Simulation summary

* PtGe2 (Cmce): optB86b-vdW heat of formation -0.3 eV per atom
* YTa2O5N (P21), (100) surface: DFT-r2SCAN surface energy per unit area 1.5 J/m²
* IrGa2 (#225): r2SCAN+rVV10 plasma energy along the a direction 7.74 eV, plasma frequency ωp along b 7.74 eV, ωp (E ∥ c) 7.74 eV, largest plasma energy ħω_p along any direction 7.74 eV
* Bi2S3 (#186): r2SCAN+rVV10 crystallographic density Dx 6.51 g/cc, energy above the convex hull of competing phases 32 meV per atom, atomisation energy per atom 3.26 eV per atom [experiment: Bi2S3 (Pnma): cohesive energy 2.89 eV per atom (heats of formation); Bi2S3 (bismuthinite, stibnite type, Pnma): density 6.8081 g/cm³ (299 K, X-ray diffraction)]
* Mg4Zr13O30 (#2): DFT-r2SCAN ε_elec from r2SCAN 4.51
* Rb3LiF4 (#167): DFT-r2SCAN modulus of rigidity (G) 15 GPa, Young's modulus 39 GPa
* Zr2Ti2Mo (#166): r2SCAN, for the best-conducting or the mean polarisation (remark: above a zero of ε1 at 1.26 eV that is too damped to count) energy of the first plasmon for the polarisation of highest conductivity or averaged over polarisations 13.68 eV
* C15 LaMg2 (Fd-3m), (100) surface: DFT-r2SCAN surface energy per unit area 0.9 J/m²
* (SF3)(BF4) (#36): r2SCAN+rVV10 total magnetic moment per atom 0.0 μ_B/atom
* Rb3Ba4AgHf2Zr2Nb4O24 (#35): DFT-r2SCAN largest eigenvalue of κ_lat (r2SCAN, phonon BTE, T = 300 K) 3.01 W/m-K
* CdZnSbAs (#29): r2SCAN's bands fitted to HSE06's (with spin-orbit coupling) band gap used in the calculation (HSE06 with spin-orbit coupling) 0.44 eV
* KBa2SrPOTe (#44): r2SCAN+rVV10 volume 32 Å³ per atom